r2SCAN gives HgHfF6 (R-3) a high-frequency dielectric constant of 2.40, a lowest zone-center optical phonon frequency of 78 cm^-1 and a maximum zone-center phonon frequency with LO-TO splitting of 618 cm^-1.

r2SCAN+rVV10 with independent particles and HSE06's gap, where absorption reaches 1 per μm gives monoclinic ordered CsSnBr₀.₅Cl₂.₅ (#14) (gap: HSE06, wavelength: 589, thickness: 500) an optical absorption edge taken at α = 1 μm⁻¹ of 3.26 eV.

r2SCAN+rVV10 predicts that Cs2NaSbS4 (I-42m) has a computed bandgap energy of 2.8 eV.

r2SCAN gives monoclinic LaBiS₃ (#11) a calculated density of 5.58 g/cm3, a decomposition energy ΔE_d (compound minus competing phases) of -2 meV atom⁻¹ and a cohesive energy E_c of 4.49 eV per atom.

r2SCAN gives Cu3MgS8 (P2/m) a computed bandgap energy of 0.0 eV.

Boltzmann equation in PET-MAD, on a structure that the potential relaxed and DFT didn't gives trigonal Th₂PON (#156) (temperature: 300) an isotropic average of the lattice thermal conductivity κ_l at room temperature from MLP-based BTE calculations of 12.26 W m-1 K-1, a lattice thermal conductivity along the most conductive direction at room temperature from the Boltzmann transport equation with a machine-learned potential of 12.94 W m-1 K-1, a lowest directional lattice thermal conductivity at room temperature from the Boltzmann transport equation with a machine-learning interatomic potential of 10.89 W m-1 K-1, a max-to-min anisotropy ratio of the phonon thermal conductivity at room temperature from BTE calculations with a machine-learned force field of 1.19, a MLIP-BTE average κ_lat at room temperature with no isotope scattering of 12.26 W m-1 K-1 and a mean frequency-normalised phonon linewidth at room temperature from MLIP-based Boltzmann transport of 1.2 %.

HSE06 predicts that half-Heusler ScAuSn (#216) has a computed minimum direct band gap of 1.72 eV.

r2SCAN gives cubic Mg₂AuGa (#225) a width of the photon-energy interval showing hyperbolic behaviour of 0.00 eV, a C*_ab of 2, a L* colour parameter of 96, a CIE a* of 0.00, a yellowness (b*) of 2 and a minimum plasma frequency over polarization directions of 8.85 eV.

Boltzmann equation in PET-MAD, on a structure that the potential relaxed and DFT didn't gives monoclinic CsZn₂Sb₂ (#12) (temperature: 300) a ratio of coherences' conductivity κ_C to total lattice thermal conductivity at room temperature (Boltzmann equation, machine-learned force field) of 14 %, a four-phonon scattering fraction for heat-carrying phonons at room temperature (BTE, MLIP) of 17 % and a phonon mean free path at 50% cumulative lattice thermal conductivity at room temperature (BTE, machine-learning potential) of 7.2 nm.

r2SCAN gives rhombohedral Li₅NCl₂ (#166) an ε(0) of 10.

r2SCAN, from the Fermi surface gives orthorhombic MoMn₂B₄ (#71) a ⟨ħω_p⟩ of 4.59 eV.

r2SCAN+rVV10 gives K2BrCl5 (C2/m) a calculated density of 2.43 g/cm3, a decomposition energy ΔE_d (compound minus competing phases) of 37 meV atom⁻¹ and a cohesive energy E_c of 2.47 eV per atom.

r2SCAN gives orthorhombic W₂BeB (#38) (wavelength: 633, thickness: 10) a minimum plasma frequency over polarization directions of 5.34 eV, a power reflection coefficient at 633 nm of 50 %, a −Re(ε)/Im(ε) at a wavelength of 633 nm of 0.05, a L* colour parameter of 74, a CIE a* of 2 and a yellowness (b*) of -1.

r2SCAN+rVV10 predicts that monoclinic ordered K₀.₅Na₀.₅BeF₃ (#15) has an atomic volume of 12 A^3/atom.

r2SCAN predicts that hexagonal ZrIrSn (#189) has a formation energy from the elements of -0.8 eV per atom.

the Bethe-Salpeter equation (on r2SCAN's bands) predicts that orthorhombic NaH₂SI (#51) has a first bright exciton's total oscillator strength of 8.33 per nm³, an E(S_1) − E(T_1) of 548.9 meV, an E_b^BSE (lowest singlet exciton) of 1.570 eV and an energy offset ΔE of the lowest optically bright exciton from the lowest singlet state of 724 meV.